Calculated properties

With r²SCAN, we obtain for Al4Pt2Ru(11-20) surface [R-3m, rhombohedral] (film 10.5 angstroms in thickness) an average nearest-neighbor distance of 2.529 Å, a film thickness measured between the outermost atomic centers of 8.432 Å and a shortest nearest-neighbor distance of 2.507 Å.
With r²SCAN, we obtain for OsTe2(100) surface [Pnnm, orthorhombic] (film 5.3 angstroms in thickness) an average nearest-neighbor distance of 2.541 Å, a film thickness measured between the outermost atomic centers of 5.083 Å and a shortest nearest-neighbor distance of 2.540 Å.
Calculations on a (010)-oriented film of Ga2Nb3Ti (film thickness ~13 Å, plane indexed on the ordered lattice, Zn replacing the outermost Ga atoms) with GGA-PBEsol yield an average nearest-neighbor distance of 2.690 Å, a geometric thickness (center to center of the outermost atoms) of 10.58 Å and a nearest-neighbour separation between a substitutional atom and the host film of 2.660 Å.
With r²SCAN, we obtain for Mo4C3(11-20) surface [R3m, rhombohedral] (film 4.5 angstroms in thickness) an average nearest-neighbor distance of 2.006 Å, a film thickness measured between the outermost atomic centers of 3.335 Å and a shortest nearest-neighbor distance of 1.957 Å.
With HSE06+D3, we obtain for a two-dimensional structure of CdI2-type SiS2 (1L) an average nearest-neighbor distance of 2.290 Å, a geometric thickness (center to center of the outermost atoms) of 2.608 Å and an a of 3.260 Å.
With r²SCAN, we obtain for the (010) surface of La3Ni4Ga2 [C2/m] (8.4 Å film) an average nearest-neighbor distance of 2.534 Å, a film thickness measured between the outermost atomic centers of 6.711 Å and a shortest nearest-neighbor distance of 2.360 Å.
Calculations on AgAu3(11-20) surface [P-6m2, hexagonal] (film 7.1 angstroms in thickness) with r²SCAN yield an average nearest-neighbor distance of 2.770 Å, a film thickness measured between the outermost atomic centers of 5.715 Å and a shortest nearest-neighbor distance of 2.743 Å.
With GGA-PBEsol, we obtain for PdMnSrAs2(100) surface [I-4m2, tetragonal] (film 8.3 angstroms in thickness) an average nearest-neighbor distance of 2.540 Å, a film thickness measured between the outermost atomic centers of 7.498 Å and a shortest nearest-neighbor distance of 2.341 Å.
Calculations on Ni8Nb(100) surface [I4/mmm, tetragonal] (film 15.0 angstroms in thickness) with GGA-PBEsol yield an average nearest-neighbor distance of 2.440 Å, a film thickness measured between the outermost atomic centers of 13.63 Å and a shortest nearest-neighbor distance of 2.352 Å.
Calculations on full-Heusler Mn2TiGe(110) surface [Fm-3m, cubic] (film 6.1 angstroms in thickness) with GGA-PBEsol (remark: doubtful) yield an average nearest-neighbor distance of 2.466 Å, a film thickness measured between the outermost atomic centers of 4.265 Å and a shortest nearest-neighbor distance of 2.432 Å.
Calculations on W2K2O7(010) surface [P2_1/c, monoclinic] (film 6.9 angstroms in thickness) with HSE06 yield an average nearest-neighbor distance of 1.963 Å, a film thickness measured between the outermost atomic centers of 5.095 Å and a shortest nearest-neighbor distance of 1.746 Å.
With r²SCAN, we obtain for AlAu(110) surface [I4/mcm, tetragonal] (film 12.3 angstroms in thickness) an average nearest-neighbor distance of 2.533 Å, a film thickness measured between the outermost atomic centers of 10.35 Å and a shortest nearest-neighbor distance of 2.486 Å.